Computed values

TaNbAsP [Imm2], (010) surface, 5.1 Å film by SevenNet-0 (machine-learned potential) => E_surf 1.88 J/m²
(100)-oriented Al3Sn surface [No. 139], 6.4-Å-thick slab by revPBE+SOC (remark: doubtful: it includes the strain energy of another functional's geometry) => E_surf 0.43 J/m²